According to OFR2, Sr8Mg (I4/mmm) (remark: doubtful: it includes the strain energy of another functional's geometry) has a ΔEf of 0.03 eV atom⁻¹.
At the MACE-MPA-0 (machine-learned potential) level, the Fe-Pt-Co compound Fe₃Pt₅Co₂ (P2/m, No. 10) shows a ΔEf of -0.19 eV atom⁻¹.
According to optB86b-vdW, the Nb-Ni-Cu-Al compound NbNiCuAl (F4̄3m, No. 216) (remark: doubtful: it includes the strain energy of another functional's geometry) has a ΔEf of -0.27 eV atom⁻¹.
At the rev-vdW-DF2 level, WMo2STeSe4 (Cm) shows a ΔEf of -0.62 eV atom⁻¹.